{"formula": "reaction Ru(hfac)2* → Ru(CF3C(O)CC(CF3)O)(hfac)* + H* on Ru(0001)", "case": "hfac: hexafluoroacetylacetonate", "xc": "harmonic transition-state theory on optB88-vdW//rev-vdW-DF2", "remark": "the same calculation in rev-vdW-DF2 missed its lab check on barriers", "log₁₀ of the forward rate constant kf (s⁻¹) at 200 °C": 0.4, "log₁₀ of the forward rate constant kf (s⁻¹) at 300 °C": 2.8, "log₁₀ of the forward rate constant kf (s⁻¹) at 400 °C": 4.5, "lg(k_rev/s⁻¹) at 300 °C, site-normalised, unit coverages": 2.9}
{"formula": "the reaction Mo(acac)* → Mo* + acac* on Mo(110)", "case": "acac: acetylacetonate", "xc": "harmonic transition-state theory on optB88-vdW//rev-vdW-DF2", "remark": "the same calculation in rev-vdW-DF2 missed its lab check on barriers; the barrier may be far too high, as the path may not begin at the reactant's lowest pose", "log₁₀ of the forward rate constant kf (s⁻¹) at 200 °C": 6.8, "log₁₀ of the forward rate constant kf (s⁻¹) at 300 °C": 7.8, "log₁₀ of the forward rate constant kf (s⁻¹) at 400 °C": 8.5, "lg(k_rev/s⁻¹) at 300 °C, site-normalised, unit coverages": 5.8}
{"formula": "loss of one F atom from adsorbed Al(CH3)2F to the Rh(211) surface, leaving Al(CH3)2* and F*", "xc": "harmonic transition-state theory on rev-vdW-DF2", "remark": "this method missed its lab check on barriers; the barrier may be far too high, as the path may not begin at the reactant's lowest pose", "log₁₀ of the forward rate constant kf (s⁻¹) at 200 °C": -0.7, "log₁₀ of the forward rate constant kf (s⁻¹) at 300 °C": 1.7, "log₁₀ of the forward rate constant kf (s⁻¹) at 400 °C": 3.4, "lg(k_rev/s⁻¹) at 300 °C, site-normalised, unit coverages": 8.7, "log₁₀ of the surface reaction probability per collision from the gas phase at 300 °C": 0.0}
{"formula": "reaction Ir(C2H4)2(acac)* → Ir(CH3C(O)CC(CH3)O)(C2H4)2* + H* on Ir(211)", "case": "acac: acetylacetonate", "xc": "harmonic transition-state theory on RPBE//rev-vdW-DF2", "remark": "it probably has a faster way to split", "log₁₀ of the forward rate constant kf (s⁻¹) at 200 °C": 8.8, "log₁₀ of the forward rate constant kf (s⁻¹) at 300 °C": 9.8, "log₁₀ of the forward rate constant kf (s⁻¹) at 400 °C": 10.5, "lg(k_rev/s⁻¹) at 300 °C, site-normalised, unit coverages": -4.3, "log₁₀ of the surface reaction probability per collision from the gas phase at 300 °C": -6.1}